According to vdW-DF-C09, TiNbO4 (Cmmm) (remark: doubtful: it includes the strain energy of another functional's geometry) has a formation energy of -3.1 eV/atom.